Calculated properties

NbMoS2Se2 (#156) was studied in DFT (LDA), where its DOS near EF (about ±0.4 eV) equals 0.430 states/eV per atom.

NbMo3S8 (P-6m2) (-1.5% uniaxial strain along [0001]) was studied in PBE+D3(BJ), where its DOS near EF (about ±0.4 eV) equals 0.190 states/eV per atom.